Simulation summary

ZrO$_2$ in the tetragonal P42/nmc structure with Ga replacing 6.25% of the cations, charge-balanced by vacancies on 1.56% of the O sites, in-plane lattice fixed to the polar phase's (111) plane at +2% biaxial strain, most stable orientation of this phase, one Zr$_{30}$Ga$_2$O$_{63}$ special quasirandom structure
functional: PBEsol
remark: not checked against measurements; the tetragonal cell is distorted, and is tetragonal only on average
shortest pseudocubic lattice parameter: 5.093 Å
intermediate pseudo-cubic cell parameter: 5.094 Å
largest of the three pseudocubic cell lengths: 5.225 Å

gaseous HfCpBr⁻, doublet, anion of: bromo(cyclopentadienyl)hafnium
functional: B2GP-PLYP-D3(BJ)//ωB97X-D3(BJ)
change in electronic energy from doublet to quartet: 0.40 eV

initially clean Si(100)-p(2×2) with buckled dimers after adsorption of 6.8 F atoms per nm², 1.18 nm² slab cell
functional: HSE06//r2SCAN+rVV10
remark: r2SCAN+rVV10 missed its lab check on level shifts
vacuum level offset between the modified and unmodified surfaces (modified minus unmodified), referenced to the bulk-like region of the slab: 1.34 eV

acetone adsorbed on dried amorphous SiO2, with strained, exposed Si and 1.4 free OH per nm², coverage 0.69 × 10¹⁴ cm⁻², molecular state
functional: HSE06-D3//r2SCAN+rVV10
remark: the same calculation in r2SCAN+rVV10 missed its lab check; one small patch, and a learned potential made the glass; the surface is metastable, as it has a lower form; at best metastable, as a reacted form is lower in r2SCAN+rVV10
adsorption energy E$_{ads}$ (negative = exothermic): -1.36 eV

monoclinic As$_2$Se$_3$, Cu in an interstitial position
functional: DD-RSH-CAM
remark: a lower state may be missing; this method missed its lab check
lowest stable net charge: -1 e

low-density amorphous structure of InGaZnO$_4$ at 5.53 grams per cubic centimetre, In atom (bonded to 5 O; 3.23 Å from the defect) at interstitial H (charge +1; as a hydroxyl; nearest metals Ga at 2.3 Å, In at 2.8 Å, In at 2.9 Å, In at 3.2 Å and In at 3.3 Å)
functional: r2SCAN
remark: such values missed their lab check, which had only other elements; a learned potential made the glass; the sign means little, as η is near 1
QCC C_Q for In-115: 166 MHz
η$_Q$: 0.96

cyclo[CCHCHCHCHCH]* → cyclo[CCCHCHCHCH]* + H* on the Al-terminated (100) surface of RuAl
functional: optB88-vdW//rev-vdW-DF2
remark: not checked against measurements
ΔE$_r$ (each adsorbed species calculated separately): 0.23 eV

gaseous GaHBr⁻, singlet, anion of: bromohydridogallium
functional: ωB97X-D3(BJ)
net atomic charge of gallium in the Hirshfeld scheme: -0.22 e
net atomic charge of hydrogen in the Hirshfeld scheme: -0.26 e
net atomic charge of bromine in the Hirshfeld scheme: -0.52 e

aniline adsorbed on hydroxylated monoclinic HfO2(-111), with 2.3 terminal OH, 2.3 bridging OH and 2.3 H2O per nm², coverage 0.76 × 10¹⁴ cm⁻², molecular state
functional: RPA@PBEsol//r2SCAN+rVV10
remark: not checked against measurements
adsorption energy E$_{ads}$ (negative = exothermic): -1.17 eV

pair of neutral Cs and Pt atoms in vacuum, lowest electronic state found, relative to the separated-atom limit
functional: scalar-relativistic LDA
remark: not checked against measurements; lacks spin-orbit coupling, which matters here
interatomic potential at 2 Å: -1.090 eV
interatomic potential at 2.2 Å: -3.078 eV
interatomic potential at 2.4 Å: -3.575 eV

(Ca, Ta)-codoped w-GaN with Ca on 4.17% and Ta on 2.08% of cation sites, stress-free, single Ga$_{45}$Ca$_2$TaN$_{48}$ special quasirandom structure, collective polarization reversal through the hexagonal-BN-like intermediate
functional: PBEsol
remark: not checked against measurements
transition-state energy for polarization switching, relative to the initial polar state: 402.6 meV per formula unit
energy offset of the reversed-polarization state from the starting state, without dopant migration: 0.7 meV per formula unit
c-axis spontaneous polarization, half the polarization change on switching: 130.6 μC/cm2

anatase TiO2, (112) film at +1% biaxial strain, space group C2/c
functional: PBEsol
remark: not checked against measurements
lowest Γ-point optical phonon frequency (24-atom cell, no LO-TO splitting): 70 cm-1
highest optic-mode wavenumber at the Brillouin-zone centre (cell of 24 atoms, LO–TO splitting omitted): 799 cm-1

one F atom replacing one O atom in amorphous In-Ga-Zn oxide (In:Ga:Zn atomic ratio 5:1:3), Fermi level at the conduction-band minimum, relative to ½F$_2$ and ½O$_2$
functional: DD-PBE0
remark: a learned potential made the glass; not checked against measurements; some sites trap no further electrons
SD of E$_{form}$ over sites (charge state +1): 0.45 eV

bare (100)-oriented copper surface, surface Cu atom (bonded to 8 Cu, and to O of the adsorbate; 0.1 Å above the adsorbate-free surface's top heavy atom; one of 4 alike) beside reacted O3 (split into O (on Cu) and O2 (on Cu)), surface coverage 0.99 nm⁻²
functional: r2SCAN ΔSCF on r2SCAN+rVV10 geometries
remark: other products may be lower
Cu 2p3/2 XPS peak position on a Fermi-referenced binding-energy scale calibrated with one measured line: 932.29 eV
Cu 2p3/2 binding energy shift relative to the substrate peak: -0.52 eV
initial-state contribution to the substrate-referenced copper 2p3/2 binding-energy shift: -0.44 eV
relaxation contribution to the Cu 2p3/2 chemical shift with respect to the substrate peak: -0.08 eV

rhodium adatom on graphene
functional: PBEsol
remark: the same calculation in r2SCAN+rVV10 missed its lab check on metal adatoms
energy of adsorption from the free atom (negative for stable adsorption): -2.340 eV

otherwise H-covered GaN(0001), reaction NH2* + H* → NH3(g) (recombinative desorption) at two neighbouring top atoms (Sc-NH2 and Ga-H), H on three top atoms in four, 1.05 nm² cell
functional: r2SCAN+rVV10
remark: the surface rearranged as it relaxed
transition-state interatomic distance of the N–H bond made in the reaction: 1.44 Å
TS bond length of the Ga–H bond that is cleaved: 1.79 Å
TS bond length of the Sc–N bond that is cleaved: 2.13 Å
lower bound on the magnitude of the imaginary frequency at the transition state: 1151 cm-1

monolayer H-MoTe2 on a polar monolayer of α-In2Se3, 2×2 on √3×√3 cells, rotated by 30°, the polar layer strained to fit, the polar layer's dipole away from H-MoTe2, which lies on its sixfold side
functional: r2SCAN+rVV10
remark: not checked against measurements; rough, as the gap is nearly or fully closed
valence band offset (H-MoTe2's edge minus the polar layer's): 1.343 eV
valence band edge of H-MoTe2 relative to the vacuum below the polar layer: -4.210 eV
conduction band offset (H-MoTe2's edge minus the polar layer's): 1.201 eV
conduction band edge of H-MoTe2 relative to the vacuum below the polar layer: -3.020 eV

the gas-phase reaction BaH2 → BaH + H
functional: PBE0-D3(BJ)
d(Ba-H) to the leaving ligand in the reactant: 2.258 Å
Σ(Wiberg-Mayer bond orders) to the leaving ligand: 0.53
inverse compliance constant of the breaking bond: 75 N/m
Q$_{Bader}$(L), L = leaving ligand, reactant geometry: -0.72 e
electronic dissociation energy to frozen fragments: 235 kJ mol⁻¹

decomposition of surface-bound N$_2$H$_4$ to surface-bound NH$_2$NH and hydrogen adatom on Ru(0001)
functional: optB88-vdW//rev-vdW-DF2
remark: not checked against measurements
ΔE$_r$ (each adsorbed species calculated separately): -0.68 eV

fluorinated wurtzite ZnO(10-10), with 11.9 F per nm², ligand transfer F* + TiCl4 → Cl* + TiFCl3, which hands Cl to a top Zn atom (originally bonded to 4 F and 1 O), 1.34 nm² cell
functional: HSE06-D3(BJ)//r2SCAN+rVV10
remark: not checked against measurements; a ligand has nearly transferred in the adsorbed state; the surface is metastable, as it has a lower form
reactant adsorption energy before reaction (negative means binding): -1.49 eV

amorphous In-Zn oxide (In:Zn = 1:2), O atom (bonded to 3 In and 1 Zn; 3.92 Å from the defect) at interstitial H (charge +1; as a hydroxyl; nearest metals Zn at 2.3 Å, In at 2.6 Å, In at 2.8 Å, In at 2.9 Å and Zn at 3.2 Å)
functional: r2SCAN
remark: not checked against measurements; a learned potential made the glass; without the cell's charged background, about 0.2 eV higher per unit of positive charge; with the core hole its sign may differ
O 1s BE shift (initial state only) vs. mean O BE of the defect-free film: -0.08 eV
defect-induced initial-state shift in the O 1s binding energy of the same atom: 0.07 eV

beta-Si$_3$N$_4$ (0001) surface bearing 6.0 NH$_2$ and 6.0 NH per nm², etch step (*N)2(*NH)Si(NH2) + HF(g) → (*N)2(*NH)SiF + NH3(g) (HF replacing NH2), 1.50 nm² slab cell
functional: transition-state theory on HSE06-D3(BJ)//r2SCAN+rVV10
remark: r2SCAN+rVV10 missed its lab check on barriers
log10 r (r in s⁻¹ per free site) from the gas phase at 1 Torr, 250 °C: -2.6
log10 r (r in s⁻¹ per free site) from the gas phase at 1 Torr, 600 °C: -0.6
log10 k (k in s⁻¹) at 25 °C, starting from the adsorbed state: -7.8
log10 k (k in s⁻¹) at 250 °C, starting from the adsorbed state: 0.9
log10 k (k in s⁻¹) at 600 °C, starting from the adsorbed state: 5.5

dissociation of adsorbed cyclo[CH(SiCl$_3$)CHCHCHCH] into adsorbed Cp and SiCl$_3$ on the Si-terminated TiSi(210) surface (lattice parameters b < c < a)
functional: RPBE//rev-vdW-DF2
transition-state energy relative to the gas-phase reactant: 1.48 eV

pair of neutral Ga and Bi atoms in vacuum, lowest electronic state found, unrestricted calculation
functional: scalar-relativistic r2SCAN
number of excess majority-spin electrons at a distance of 0.35 Å: 2
number of excess majority-spin electrons at a distance of 0.6 Å: 2
number of excess majority-spin electrons at a distance of 0.7 Å: 2
number of excess majority-spin electrons at a distance of 0.8 Å: 0.00
number of excess majority-spin electrons at a distance of 0.9 Å: 0.00
number of excess majority-spin electrons at a distance of 1 Å: 0.00